Calculated properties

CeNiBr$_6$ in P$\bar{3}$1m by r2SCAN+U+rVV10 shifted to the HSE06 gap -> refractive index at long wavelengths 2.07, electronic permittivity 4.29, refractive index at 589 nm 2.25, birefringence at long wavelengths 0.192, birefringence at 589 nm 0.296, onset of direct absorption at 1 per μm 2.47 eV
MnAl$_2$ in I4$_1$/amd by r2SCAN meta-GGA -> volume 14.1 Å³ per atom
Mg2RhGa8 in P4/mmm by r2SCAN meta-GGA -> states at the Fermi level per eV per atom of its element (Rh 4d) 0.37, states at the Fermi level per eV per atom of its element (Ga 4s) 0.11, states at the Fermi level per eV per atom of its element (Ga 4p) 0.28
spinel Sn$_3$N$_4$, 119Sn Mössbauer parameters by r2SCAN meta-GGA -> mean isomer shift against CaSnO3 or SnO2 0.68 mm/s